DFT results

Task: estimate the DFT-r2SCAN result for CsInBr<sub>3</sub> in Imm2, No. 44 (-1.5% biaxial strain in the (001) plane).
Answer: E<sub>strained</sub> − E<sub>unstrained</sub> 1.326 meV per atom and mean in-plane stress (negative in compression) -0.327 GPa

Task: estimate the DFT-PBEsol result for chalcopyrite CuBSe<sub>2</sub> (-4.5% uniaxial strain along [001]).
Answer: E<sub>strained</sub> − E<sub>unstrained</sub> 8.680 meV per atom and σ (uniaxial, tension positive) -3.468 GPa

Task: estimate the GFN1-xTB (tight binding) result for Si3Ge2Sn in I-4m2 (-2.4% uniaxial strain along [001]).
Answer: E<sub>strained</sub> − E<sub>unstrained</sub> 2.920 meV per atom and σ (uniaxial, tension positive) -1.571 GPa

Task: estimate the rVV10 result for CdSbO2F in P21/m (+1% biaxial strain in the (100) plane, other dimensions held).
Answer: E<sub>strained</sub> − E<sub>unstrained</sub> 1.738 meV per atom and mean in-plane stress (negative in compression) 1.694 GPa

Task: estimate the PET-MAD-S 1.6 (machine-learned potential) result for BaCdOPo in P6<sub>3</sub>mc, No. 186 (+1.5% biaxial strain in the (10-10) plane).
Answer: E<sub>strained</sub> − E<sub>unstrained</sub> 2.664 meV per atom and mean in-plane stress (negative in compression) 0.961 GPa

Task: estimate the PET-MAD-S 1.6+D3(BJ) (machine-learned potential) result for CaNiF<sub>6</sub> in R-3, No. 148 (+4.5% uniaxial strain along [1-100]).
Answer: E<sub>strained</sub> − E<sub>unstrained</sub> 1.815 meV per atom and σ (uniaxial, tension positive) 1.101 GPa

Task: estimate the MACE-MPA-0 (machine-learned potential) result for YScO4 in Cm (+1% biaxial strain in the (010) plane).
Answer: E<sub>strained</sub> − E<sub>unstrained</sub> 1.516 meV per atom and mean in-plane stress (negative in compression) 2.026 GPa

Q: What does PET-MAD-S 1.6 (machine-learned potential) give for CsKZrF<sub>6</sub> in P312, No. 149 (-3% biaxial strain in the (10-10) plane)?
A: The E<sub>strained</sub> − E<sub>unstrained</sub> is 2.142 meV per atom and the mean in-plane stress (negative in compression) is -0.546 GPa.

Task: estimate the WC result for ordered InP<sub>0.5</sub>As<sub>0.25</sub>Sb<sub>0.25</sub> in P3m1, No. 156 (-2% biaxial strain in the (0001) plane).
Answer: E<sub>strained</sub> − E<sub>unstrained</sub> 9.413 meV per atom and mean in-plane stress (negative in compression) -2.469 GPa

Q: What does DFT-PBEsol give for HgZn4STe4 in R3m (-0.5% uniaxial strain along [1-100])?
A: The E<sub>strained</sub> − E<sub>unstrained</sub> is 0.093 meV per atom and the σ (uniaxial, tension positive) is -0.243 GPa.

Q: What does DFT-r2SCAN give for RbKCaH<sub>4</sub> in I4mm, No. 107 (+3.6% shear strain between [001] and [100])?
A: The E<sub>strained</sub> − E<sub>unstrained</sub> is 0.965 meV per atom and the τ<sub>shear</sub> is 0.421 GPa.

Q: What does DFT-PBEsol give for ordered Ga<sub>0.5</sub>Al<sub>0.5</sub>BP<sub>2</sub> in Pm, No. 6 (-2.4% biaxial strain in the (100) plane, other dimensions held)?
A: The E<sub>strained</sub> − E<sub>unstrained</sub> is 17.48 meV per atom and the mean in-plane stress (negative in compression) is -7.810 GPa.

Q: What does PET-OMat-S (machine-learned potential) give for ThNBr in P4/nmm, No. 129 (-1.5% biaxial strain in the (001) plane)?
A: The E<sub>strained</sub> − E<sub>unstrained</sub> is 5.795 meV per atom and the mean in-plane stress (negative in compression) is -2.568 GPa.

Q: What does MACE-MPA-0 (machine-learned potential) give for ordered Ta<sub>0.25</sub>Nb<sub>0.75</sub>As<sub>0.5</sub>P<sub>0.5</sub> in Cm, No. 8 (-3.6% biaxial strain in the (001) plane, other dimensions held)?
A: The E<sub>strained</sub> − E<sub>unstrained</sub> is 73.81 meV per atom and the mean in-plane stress (negative in compression) is -22.66 GPa.

Q: What does DFT (LDA) give for ordered Ca<sub>0.25</sub>Sr<sub>0.75</sub>S in P4/mmm, No. 123 (+1.5% biaxial strain in the (100) plane)?
A: The E<sub>strained</sub> − E<sub>unstrained</sub> is 4.165 meV per atom and the mean in-plane stress (negative in compression) is 1.727 GPa.

Q: What does SCAN+rVV10 give for ordered Rb<sub>0.5</sub>K<sub>0.5</sub>AuSe<sub>0.5</sub>S<sub>0.5</sub> in Amm2, No. 38 (+0.5% biaxial strain in the (001) plane)?
A: The E<sub>strained</sub> − E<sub>unstrained</sub> is 0.114 meV per atom and the mean in-plane stress (negative in compression) is 0.165 GPa.

Q: What does DFT-r2SCAN give for Ni4Sn5Ge3 in P-43m (+2.4% uniaxial strain along [001])?
A: The E<sub>strained</sub> − E<sub>unstrained</sub> is 3.934 meV per atom and the σ (uniaxial, tension positive) is 2.942 GPa.

Task: estimate the DFT-r2SCAN result for RbScTe<sub>2</sub> in P6<sub>3</sub>/mmc, No. 194 (-0.8% biaxial strain in the (0001) plane).
Answer: E<sub>strained</sub> − E<sub>unstrained</sub> 0.914 meV per atom and mean in-plane stress (negative in compression) -0.541 GPa

Q: What does PET-MAD-S 1.6 (machine-learned potential) give for half-Heusler TiPtGe in F-43m (+1.5% biaxial strain in the (110) plane)?
A: The E<sub>strained</sub> − E<sub>unstrained</sub> is 6.382 meV per atom and the mean in-plane stress (negative in compression) is 3.792 GPa.

Q: What does PET-MAD-S 1.6+D3(BJ) (machine-learned potential) give for CuGa2AsS2 in I-4m2 (-1% uniaxial strain along [100])?
A: The E<sub>strained</sub> − E<sub>unstrained</sub> is 0.699 meV per atom and the σ (uniaxial, tension positive) is -1.083 GPa.

Q: What does GFN1-xTB (tight binding) give for PbTe in P63/mmc (+1.6% uniaxial strain along [11-20])?
A: The E<sub>strained</sub> − E<sub>unstrained</sub> is 0.977 meV per atom and the σ (uniaxial, tension positive) is 0.723 GPa.

Q: What does DFT-r2SCAN give for ordered InP<sub>0.2</sub>As<sub>0.4</sub>Sb<sub>0.4</sub> in Imm2, No. 44 (+1.2% shear strain between [100] and [001])?
A: The E<sub>strained</sub> − E<sub>unstrained</sub> is 0.467 meV per atom and the τ<sub>shear</sub> is 0.413 GPa.

Q: What does DFT (LDA) give for Al<sub>2</sub>NP in R3m, No. 160 (-3% biaxial strain in the (0001) plane)?
A: The E<sub>strained</sub> − E<sub>unstrained</sub> is 18.60 meV per atom and the mean in-plane stress (negative in compression) is -6.331 GPa.

Q: What does r2SCAN+rVV10 give for Cd2Be2S3Se in R3m (-1% uniaxial strain along [1-100])?
A: The E<sub>strained</sub> − E<sub>unstrained</sub> is 0.452 meV per atom and the σ (uniaxial, tension positive) is -0.719 GPa.

Task: estimate the DFT-PBEsol result for Cs2RbAsF6 in Fm-3m (+1.6% uniaxial strain along [110]).
Answer: E<sub>strained</sub> − E<sub>unstrained</sub> 0.305 meV per atom and σ (uniaxial, tension positive) 0.289 GPa

Task: estimate the PET-OMAD-S (machine-learned potential) result for BeZn2STe2 in P63mc (+3% biaxial strain in the (11-20) plane).
Answer: E<sub>strained</sub> − E<sub>unstrained</sub> 14.97 meV per atom and mean in-plane stress (negative in compression) 3.347 GPa

Q: What does PET-OMat-S (machine-learned potential) give for InGa2BSb3P in Cm (-1% biaxial strain in the (010) plane)?
A: The E<sub>strained</sub> − E<sub>unstrained</sub> is 1.904 meV per atom and the mean in-plane stress (negative in compression) is -1.111 GPa.

Q: What does DFT-r2SCAN give for ordered In<sub>0.5</sub>Ga<sub>0.5</sub>N in P-4m2, No. 115 (-2% biaxial strain in the (100) plane)?
A: The E<sub>strained</sub> − E<sub>unstrained</sub> is 11.32 meV per atom and the mean in-plane stress (negative in compression) is -6.694 GPa.

Q: What does TM give for trigonal AgC2N3 in P3121 (+4.5% shear strain between [0001] and [11-20])?
A: The E<sub>strained</sub> − E<sub>unstrained</sub> is 0.322 meV per atom and the τ<sub>shear</sub> is 0.175 GPa.

Q: What does PET-OMat-S (machine-learned potential) give for ordered ZnS<sub>0.5</sub>Te<sub>0.5</sub> in P3m1, No. 156 (+3% uniaxial strain along [0001], other dimensions held)?
A: The E<sub>strained</sub> − E<sub>unstrained</sub> is 6.866 meV per atom and the σ (uniaxial, tension positive) is 2.987 GPa.

Q: What does optB88-vdW give for AlB<sub>2</sub>N<sub>3</sub> in Imm2, No. 44 (-1% biaxial strain in the (010) plane)?
A: The E<sub>strained</sub> − E<sub>unstrained</sub> is 3.139 meV per atom and the mean in-plane stress (negative in compression) is -6.891 GPa.

Task: estimate the SCAN+rVV10 result for SnWMoS<sub>6</sub> in Cm, No. 8 (+2% uniaxial strain along [010], other dimensions held).
Answer: E<sub>strained</sub> − E<sub>unstrained</sub> 4.677 meV per atom and σ (uniaxial, tension positive) 3.804 GPa